First-principles data

BLYP run on AgO2Sr (C2/m, No. 12), substitutional Au impurity at the Ag site (10-fold site), 1 in 6 finished: calculated widest DOS gap near the Fermi level E_F = 0.763 eV, calculated E_LUMO − E_HOMO = 0.763 eV
HSE06 run on GaO8RuSr4 (Cmmm, No. 65) (remark: not the ground state; doubtful) finished: calculated widest DOS gap near the Fermi level E_F = 2.251 eV
r2SCAN run on MoO3-II (P2_1/m, No. 11), substitutional Co impurity at the Mo site, 1 in 8 finished: calculated widest DOS gap near the Fermi level E_F = 1.066 eV, calculated E_LUMO − E_HOMO = 1.066 eV; vs experiment: undoped MoO3 (Pnma): band gap = 2.9 eV
r2SCANh run on CaO2 (C2/c), Na substituting for Ca, 1 in 18 finished: calculated widest DOS gap near the Fermi level E_F = 4.233 eV, calculated E_LUMO − E_HOMO = 0.287 eV, total spin moment m_s of the cell = 1 Bohr magnetons, maximum site-projected spin moment = 0.127 Bohr magnetons